First-principles data

crystal  case  theory  remark  log10[uptake rate on Mo(110) / uptake rate on SiO₂] at 250 °C  log10[uptake rate on Mo(110) / uptake rate on SiO₂] at 400 °C  log10[uptake rate on Mo(110) / uptake rate on SiO₂] at 550 °C
clean Mo(110) vs. amorphous SiO₂ with 4.1 OH/nm²  initial uptake of MoCl5 after the inhibitor pyrrole (100 Pa; a layer with a one-molecule gap in each cell wherever it stays), precursor at 10 Pa  transition-state theory on optB88-vdW//r2SCAN+rVV10 (no better than guessing on published processes)  r2SCAN+rVV10 missed its lab check on sticking probabilities; first steps on ideal surfaces, not a film's selectivity; one patch of a glass that a learned potential made; the slab has a lower form; this approach missed its lab check on selectivity; uptake on Mo(110) is rough; uptake on SiO2 is rough  0.0  0.4  0.9